Simulation summary

[DFT-r2SCAN] MgTi2N3 (space group C2/m): bulk modulus K = 247 GPa
[DFT-r2SCAN] Ti6TaPd9 (space group Fmmm): bulk modulus K = 170 GPa
[r2SCAN+rVV10] CsBa8O8 (space group Cmmm, no. 65): bulk modulus K = 28 GPa
[DFT-r2SCAN] Ba3YPd4 (space group P21/m, no. 11): bulk modulus K = 36 GPa
[DFT-r2SCAN] SnV2O7 (space group Pa-3, no. 205): bulk modulus K = 67 GPa
[r2SCAN+rVV10] LiGeSi2As3 (space group P63/m, no. 176): bulk modulus K = 23 GPa
[DFT-r2SCAN] ZnSc4N3 (space group P63/mmc): bulk modulus K = 138 GPa
[DFT-r2SCAN] LaPd3Si (space group Imma, no. 74): bulk modulus K = 111 GPa
[DFT-r2SCAN] K2CuSc5Ta2W6O32 (space group P2, no. 3): bulk modulus K = 114 GPa
[r2SCAN+rVV10] K9Hg5TlTe5 (space group P42/m, no. 84): bulk modulus K = 20 GPa
[r2SCAN+rVV10] Sr6Ca2As2Te5 (space group R-3m, no. 166): bulk modulus K = 38 GPa
[DFT-r2SCAN] Ca2Pd2Sb (space group Fdd2, no. 43): bulk modulus K = 65 GPa